Compound; Symmetry; Method; CBM effective mass [m0]
K2S3O6; No. 62; DFT (r2SCAN); 5.40
Rb4Sn3Cl10; I4/mmm; r²SCAN+rVV10; 0.32
FrCm(SeO4)2; P-3; DFT (r2SCAN); 0.63
BeP2; P21/c; DFT (r2SCAN); 0.51
BaPtH6; No. 166; DFT (r2SCAN); 0.46
Mg30CrSnO32; No. 123; r²SCAN+U; 0.82
RbNiAsBr6; P312; r²SCAN+U+rVV10; 17.00
Tl2Hg2PaI6; No. 12; r²SCAN+rVV10; 23.00